Formula; Space group; Case; measured; Theory; Remark; Result
orthorhombic Ba2HfRh2Sb4Ti; C222; -; -; DFT (r2SCAN); -; density of states within about 0.2 eV of the Fermi energy 0.459 states/eV per atom
trigonal Hg2MgSTe2; P3m1; -; -; DFT (r2SCAN); -; calculated electronic band gap 0.24 eV
rhombohedral HgMgS2; R-3m; at a pressure of 2 GPa; -; GW (G₀W₀@r2SCAN); -; calculated minimum direct band gap 3.509 eV
trigonal GaPSiTe; P3m1; -; -; PET-OMat-S+D3(BJ) (machine-learned potential); -; "G_VRH 28.13 GPa; Hill-averaged Young's modulus 67.75 GPa; elastic modulus C11 118.1 GPa; elastic modulus C12 29.80 GPa; elastic modulus C13 16.45 GPa; elastic modulus C33 37.66 GPa"
Fr2AgBiBr2Cl4; I4/mmm; -; -; hybrid DFT (HSE06); -; calculated electronic band gap 2.50 eV
ScZnIn2; P4/mmm; -; -; PET-OMAD-S (machine-learned potential); -; minimum optical phonon frequency ω_min at the Γ point (imaginary modes negative) 89.86 cm-1
hexagonal Rh6TiW; P-6m2; -; -; optB88-vdW; doubtful: it includes the strain energy of another functional's geometry; E_form -0.46 eV atom⁻¹
tetragonal CuIrZn4; P4/mmm; -; -; PET-OMAD-S (machine-learned potential); -; mean atomic volume 15.9 Å^3/atom
Ca2Pt3Si; R-3m; -; -; hybrid DFT (HSE06); -; incompressibility 131 GPa
GaCu3; Pm-3m; -; -; LAK; -; E_form -0.09 eV atom⁻¹
ScPt2Si2; I4/mmm; -; -; SevenNet-l3i5 (machine-learned potential); -; mean atomic volume 16.6 Å^3/atom
monoclinic NbO4Tl; P2/c; -; -; DFT-PBEsol; -; θ_D from elastic constants 349.6 K
monoclinic MoNa2O2S2; C2/c; -; -; HISS; "doubtful: it relaxed to a cell whose proportions differ from the given one's by over 8%; without LO-TO splitting"; maximum zone-center phonon frequency (no LO-TO splitting) 958 cm-1
cubic NbV2; Fd-3m; -; -; DFT (LDA); without LO-TO splitting; maximum zone-center phonon frequency (no LO-TO splitting) 371 cm-1
hexagonal GaHfPt; P-6m2; -; -; PBEsol+SOC; -; "density of states within about 0.2 eV of the Fermi energy 0.537 states/eV per atom; average Fermi velocity 4.827 10⁵ m/s"
SeO2; Ama2; -; SeO2 (P42/mbc): formation enthalpy = -225.4 kJ/mol (298 K); DFT (LDA); doubtful: it includes the strain energy of another functional's geometry; E_form -0.91 eV atom⁻¹
tetragonal Cd2GeSe4; I-42m; (001) plane strained biaxially by +2.4%, remaining dimensions unchanged; -; DFT (r2SCAN); -; "minimum optical phonon frequency ω_min at the Γ point (imaginary modes negative) 50.19 cm-1; direction-averaged optical dielectric constant 6.023; zero-frequency electronic refractive index (directional average) 2.454"
RbLiGa2S4; I-4; -; -; DFT-PBEsol; -; E_form -0.95 eV atom⁻¹
chalcopyrite MgN2Si; -; +3% biaxial strain parallel to (001); -; vdW-DF2; -; mean atomic volume 11.2 Å^3/atom
orthorhombic AlGaInSb3; C2221; -; -; hybrid DFT (HSE06); -; calculated minimum direct band gap 1.008 eV
monoclinic PdPtSe4; C2/m; -; -; rVV10; -; density of states within about 0.2 eV of the Fermi energy 0.373 states/eV per atom
tetragonal AuNb2Ti3; P4/mmm; -; -; DFT (r2SCAN); -; "density of states within about 0.2 eV of the Fermi energy 1.347 states/eV per atom; intraband plasma frequency ω_p (isotropic average) 4.861 eV; intraband plasma energy for polarisation parallel to the basal plane 5.484 eV; unscreened plasma frequency along c 3.278 eV; orientationally averaged ρλ figure of merit 7.267 10⁻¹⁶ Ω m²; in-plane ρλ product 5.748 10⁻¹⁶ Ω m²"
orthorhombic Ga5Sb3Se3; Pmm2; -; -; DFT-PBEsol; -; mean atomic volume 27.7 Å^3/atom
SrY2Ag2Au; I4mm; -; -; DFT-PBEsol; -; calculated electronic band gap 0.00 eV
BiSb3; R-3m; -; -; DFT (r2SCAN); -; minimum optical phonon frequency ω_min at the Γ point (imaginary modes negative) 38.39 cm-1
monoclinic Ba3MoO6; C2/m; -; -; DFT-PBEsol; without LO-TO splitting; maximum zone-center phonon frequency (no LO-TO splitting) 746 cm-1
cubic Au7Ni; Fm-3m; -; -; PET-OMat-S (machine-learned potential); -; minimum optical phonon frequency ω_min at the Γ point (imaginary modes negative) 32.64 cm-1
cubic AgHfPdSn; F-43m; at the lattice parameters of HfPdAgAl; -; DFT-PBEsol; -; "density of states within about 0.2 eV of the Fermi energy 0.324 states/eV per atom; average Fermi velocity 7.129 10⁵ m/s"
orthorhombic AsIrTe; Pmn21; -1% biaxial strain parallel to (100); -; DFT (r2SCAN); -; "distance from As to its farthest first-shell neighbor 2.651 Å; (100) out-of-plane strain 0.689 %"
hexagonal GeRuTi; P63/mmc; -; -; DFT (r2SCAN); -; E_form -0.58 eV atom⁻¹
trigonal CSiSn; P-3m1; -; -; DFT (r2SCAN); -; mean atomic volume 17.9 Å^3/atom
triclinic Cu2S3SeSiSr; P1; -0.8% biaxial strain parallel to (001); -; rev-vdW-DF2; -; calculated electronic band gap 1.45 eV